{"compound": "Sb₄S₃Se₃", "space_group": "P2/m", "method": "PBE+D3(BJ)", "density [g/cm3]": 5.342, "average nearest-neighbor distance [Å]": 2.735, "a [Å]": 6.820, "unit-cell parameter b [Å]": 3.940, "length of lattice vector c [Å]": 9.488, "conventional unit-cell parameter β [degrees]": 90.18}
{"compound": "rock-salt SnTe", "expt.": "density 6.45 g/cm³ (298 K), a = 6.298 Å (cubic)", "method": "DFT-PBEsol", "density [g/cm3]": 6.577, "average nearest-neighbor distance [Å]": 3.144, "a [Å]": 6.289, "average distance from the Sn site to its 6 nearest neighbors [Å]": 3.144}
{"compound": "AlWCO", "space_group": "P3m1", "method": "DFT-PBEsol", "density [g/cm3]": 8.582, "average nearest-neighbor distance [Å]": 1.913, "a [Å]": 2.992, "length of lattice vector c [Å]": 5.960, "average distance from the O site to its 4 nearest neighbors [Å]": 1.949}
{"compound": "zinc-blende SiGe", "space_group": "F-43m", "method": "DFT-PBE", "density [g/cm3]": 3.784, "average nearest-neighbor distance [Å]": 2.430, "a [Å]": 5.612, "min. NN distance for Si [Å]": 2.430}
{"compound": "Hg₂AsF", "space_group": "R3m", "system": "at 4 GPa", "method": "DFT-PBE", "density [g/cm3]": 10.22, "average nearest-neighbor distance [Å]": 2.536, "shortest As nearest-neighbour distance [Å]": 2.559, "largest As–ligand distance in the first coordination shell [Å]": 2.648, "volume change [%]": -25.04}
{"compound": "AlSb", "space_group": "F-43m", "expt.": "density 4.22 g/cm³ (zincblende), a = 6.14 Å (cubic)", "method": "DFT (LDA)", "density [g/cm3]": 4.288, "average nearest-neighbor distance [Å]": 2.655, "a [Å]": 6.130, "average distance from the Al site to its 4 nearest neighbors [Å]": 2.655}
{"compound": "Ag₃P (silver phosphide)", "space_group": "P6₃/mmc", "method": "DFT-PBEsol", "density [g/cm3]": 8.664, "average nearest-neighbor distance [Å]": 2.552, "a [Å]": 4.459, "length of lattice vector c [Å]": 7.893, "average first-shell bond length around the Ag site [Å]": 2.985}
{"compound": "RuCr₂MoN₄ (ruthenium chromium molybdenum nitride)", "space_group": "Pmm2", "method": "DFT-PBEsol", "density [g/cm3]": 8.317, "average nearest-neighbor distance [Å]": 2.003, "a [Å]": 2.767, "unit-cell parameter b [Å]": 5.359, "length of lattice vector c [Å]": 4.807, "average distance from the Ru site to its 6 nearest neighbors [Å]": 2.198}